[RPBE] Li5Ni3N3 (P-62m) (remark: not checked against measurements): EPC constant λ = 0.0790, transport e-ph coupling strength in the a direction, λtr,a = 0.0814, λtr along the c axis = 0.0719, logarithmically averaged phonon energy ħω_log = 29.7 meV
[PBEsol] OsAl (Pm-3m) (remark: not checked against measurements): EPC constant λ = 0.435, transport EPC constant λtr = 0.418, logarithmically averaged phonon energy ħω_log = 14.5 meV
[PBEsol] beta-brass (CuZn) (Pm-3m) (remark: not checked against measurements): EPC constant λ = 0.310, transport EPC constant λtr = 0.351, logarithmically averaged phonon energy ħω_log = 11.7 meV
[RPBE] purple plague (AuAl2) (Fm-3m) (remark: not checked against measurements): EPC constant λ = 0.362, transport EPC constant λtr = 0.334, logarithmically averaged phonon energy ħω_log = 17.5 meV